Q: What does PBEsol give for the (110) LaScAl2 surface (P4/mmm) (film 12.5 angstroms in thickness)?
A: The work function φ is 3.30 eV.

Task: estimate the HSEsol result for a (101) thin film of RhSn2 (~11 Å thick, outermost Sn replaced by Pb).
Answer: work function φ 4.22 eV

Q: What does PBEsol give for the (11-20) WB2 surface (R-3m) (film 11.7 angstroms in thickness)?
A: The work function φ is 4.50 eV.

Q: What does r2SCAN+rVV10 give for the (10-10) surface of Y2Ni3Cu (P63/mmc) (4.4 Å film)?
A: The work function φ is 3.29 eV.

Q: What does PBEsol give for the (100) Ac2Cu2O5 surface (C2/m) (film 12.7 angstroms in thickness)?
A: The work function φ is 4.19 eV.

Q: What does r2SCAN give for the (101) surface of CoAuSn4 (P4/mmm) (11.1 Å film)?
A: The work function φ is 4.34 eV.

Task: estimate the r2SCAN result for the (100) surface of Ca2Pd2Bi (C2/c) (14.6 Å film).
Answer: work function φ 2.88 eV

Q: What does r2SCAN give for the (110) Fe5Pt2PdNi2 surface (Pmmm) (film 4.3 angstroms in thickness)?
A: The work function φ is 4.79 eV.